Computed values

We ran ωB97M-V//r2SCAN+rVV10 with a CCSD(T) cluster correction on the etch step (*O)2SiF(OH) + HCl(g) → (*O)2SiClF + H2O(g) (HCl replacing OH) on amorphous SiO2 with 4.1 OH per nm² (at a site where one Si atom starts bonded to F at 1.59, O at 1.59, O at 1.61, O at 1.63 Å, 1.45 nm² cell) (remark: r2SCAN+rVV10 missed its lab check on barriers; one patch of a glass that a learned potential made; one site of one small amorphous model; the reference surface relaxed to a lower form; the surface is metastable, as it has a lower form) and found that its ΔE‡ relative to the adsorbed state is 1.06 eV.